Calculated properties

Calculations on TcBr3 (space group R-3) with r2SCAN+rVV10 yield a largest atomic moment of 1.54 μB, a magnetisation of 0.22 T and a lead of parallel spins over the best other order of 1 meV per magnetic atom.